Calculated properties

OH-terminated m-ZrO2(-111) (4.5 bridging OH nm⁻²), surface Zr atom (bonded to 7 O, and to N of the adsorbate; 1.1 Å below the adsorbate-free surface's top heavy atom) beside the adsorbed product of the step O-H* + O-Hf(C5H5)(NMe2)2* → (O)2Hf(C5H5)(NMe2)* + HNMe2 (earlier: HfCp(NMe2)3 binds at O-H and loses NMe2 as HNMe2), coverage 0.75 per nm² by r2SCAN ΔSCF on r2SCAN+rVV10 geometries (remark: its lab check passed, but had no case like this; its calibration, in a metal, may not carry over; the product may have lower forms; less sure for a transition metal in a compound) => core-level Zr 3d5/2 binding energy (from the vacuum level of the adsorbate-free surface, calibrated to one measured line) 186.35 eV